compound & symmetry & system & functional & remark & surface energy γ [J m⁻²] \\
\hline
MgIn$_{3}$N$_{4}$ & P$\bar{4}$3m, no. 215 & (221)-oriented surface & r²SCAN+rVV10 & - & 1.63 \\
scheelite-type SrCrO$_{4}$ & - & (123)-oriented surface, NSP calculation & r2SCAN & - & 0.47 \\
NaLaFe$_{6}$Pt$_{2}$Sb$_{24}$ & R$\bar{3}$, no. 148 & (01$\bar{1}$2)-oriented surface, NSP calculation & r2SCAN & may be polar & 1.00 \\
ScZr$_{2}$N$_{3}$ & I4/mmm, no. 139 & (110)-oriented surface & r2SCAN & - & 1.56 \\
Cr$_{4}$CN$_{3}$ & P$\bar{6}$m2, no. 187 & (10$\bar{1}$0)-oriented surface & r2SCAN & - & 2.44 \\
YHF$_{2}$ & Fm$\bar{3}$m, no. 225 & (331)-oriented surface & r2SCAN & - & 0.25 \\
V$_{3}$AlH & P4$_{2}$/mnm, no. 136 & (102)-oriented surface & r2SCAN & - & 2.27 \\
Cs3AlBi2 & P21/c & (11-1) surface & r²SCAN+rVV10 & perhaps lowered by a distortion & 0.27 \\
chalcopyrite ZnGeSb$_{2}$ & - & (114)-oriented surface & r²SCAN+rVV10 & - & 0.71 \\
TaMoCN & P3m1, no. 156 & (01$\bar{1}$1)-oriented surface & r2SCAN & - & 3.21 \\
Cd$_{2}$GaSbS$_{2}$ & Cmc2$_{1}$, no. 36 & (100)-oriented surface & r²SCAN+rVV10 & - & 0.45 \\
CdZnTeSe & R3m, no. 160 & (01$\bar{1}$8)-oriented surface & r²SCAN+rVV10 & - & 0.46 \\